Simulation summary

MACE-MPA-0 (machine-learned potential) predicts that BaRu2Sn in R-3m has a single-crystal elastic constant C11 of 121.1 GPa, a single-crystal elastic constant C12 of 137.4 GPa, a single-crystal elastic constant C13 of 22.55 GPa, a single-crystal elastic constant C33 of 102.2 GPa and a single-crystal elastic constant C44 of 19.09 GPa.
HISS gives Au2V in I4/mmm, #139 (remark: not the ground state) a theoretical VBM–CBM gap of 0.0 eV.
HSE predicts that HgPb6STe6 in R3m, #160 has an average volume per atom of 32 Å³/atom.
r²SCAN predicts that Ni2Rh3Ti3B in P-62m, #189 has an average volume per atom of 13 Å³/atom.
HSE gives BiAg3S4 in I-42m, #121 (remark: doubtful) a theoretical Eg (direct) of 0.241 eV.
PBEsol+U predicts that In2ZnO2Se2 in C2, #5 has a DOS near EF (about ±0.2 eV) of 0.077 states/eV per atom.
r²SCAN gives Ag5La in F-43m, #216 an average volume per atom of 20 Å³/atom.
r²SCAN gives In2Si in I4/mcm, #140 an E_form of 0.3 eV atom⁻¹.
GGA-PBEsol predicts that SnThLi2Se4 in P2/m, #10 (remark: doubtful) has an εs of 34.
PET-MAD-S 1.6 (machine-learned potential) gives AlLa3O in Pm-3m, #221 an average volume per atom of 25 Å³/atom.
r²SCAN gives Al2GaInN4 in Amm2, #38 (-1.5% biaxial strain in the (001) plane) an average volume per atom of 12 Å³/atom.
GGA-PBEsol predicts that InGa2Sc2N5 in Immm, #71 has a Debye temperature from elastic wave velocities of 660.5 K.
HSE predicts that AuNi4Ti in F-43m, #216 has a wavenumber of the lowest-lying optical phonon at the Brillouin zone centre (negative if imaginary) of 120.8 cm-1.
HSE predicts that CoNiAl5 in Cm has a theoretical VBM–CBM gap of 0.0 eV.
r²SCAN predicts that ordered Mg0.5Zn0.5O in P-4m2, #115 (-3% biaxial strain in the (001) plane) has a theoretical VBM–CBM gap of 2.2 eV. Measurements on Mg0.5Zn0.5O (alloy) find a band gap of 4.5 eV (film).
HSE gives GaInLi2O4 in I-4, #82 (at 6 GPa) an a of 4.419 Å, a c-axis lattice parameter of 9.094 Å, a theoretical density of 4.908 g cm⁻³, a mean nearest-neighbor separation of 1.888 Å, a d_min(O–first shell) of 1.841 Å and a maximum distance from O to its first-shell neighbors of 2.032 Å.
r²SCAN predicts that Li3SbS4 in P-43m, #215 has a theoretical density of 2.596 g cm⁻³, a mean nearest-neighbor separation of 2.384 Å, an a of 5.575 Å and an average distance from the Li site to its 4 nearest neighbors of 2.434 Å.
rev-vdW-DF2 gives Pt2TiS3Se3 in P3m1, #156 (-4.5% biaxial strain in the (0001) plane) a DOS near EF (about ±0.2 eV) of 0.122 states/eV per atom.
OFR2 gives NiIr2Ba in R3m, #160 an E_form of -0.2 eV atom⁻¹.
HSE06+D3(BJ) gives Hf3S4Se2 in P3m1, #156 a theoretical Eg (direct) of 2.172 eV, a harmonic mean of the directional hole effective masses of 0.320 m₀, a Voigt–Reuss–Hill shear modulus of 32.66 GPa, an E_Hill of 78.93 GPa, a single-crystal elastic constant C11 of 149.9 GPa and a single-crystal elastic constant C12 of 27.34 GPa.
HSE gives AlGaB2N4 in R3m, #160 (at 3 GPa) a theoretical VBM–CBM gap of 4.0 eV.
r²SCAN gives In4PAsBi2 in P-42m, #111 a single-crystal elastic constant C44 of 25.95 GPa, a Poisson's ratio (Hill) of 0.301, an aggregate compressional wave velocity VP of 3.454 km s⁻¹, a polycrystalline shear wave velocity of 1.844 km s⁻¹ and a Debye temperature from elastic wave velocities of 192.3 K.
GGA-PBEsol gives PbZrCaO5 in P-1, #2 (-1.2% uniaxial strain along [100]) an εs of 33.
r²SCAN predicts that GaAgSc in P-6m2, #187 (+1.5% uniaxial strain along [1-100], other dimensions held) (remark: without LO-TO splitting) has a maximum zone-center phonon frequency (no LO-TO splitting) of 206 cm-1.